Q: What does r²SCAN give for orthorhombic NH4LiBeF4 in No. 33?
A: The mean force-constant self-term for Li is 94 N/m, the mean force-constant self-term for Be is 307 N/m, the mean force-constant self-term for N is 1055 N/m, the mean force-constant self-term for H is 267 N/m and the mean force-constant self-term for F is 134 N/m.

Task: estimate the HSE result for Ca2TiIrO6 in P21/c.
Answer: high-frequency dielectric constant 6.95, optical refractive index 2.64, birefringence 0.224, reflectivity below the band gap 0.203 and electronic polarisability 17.9 Å³ per formula unit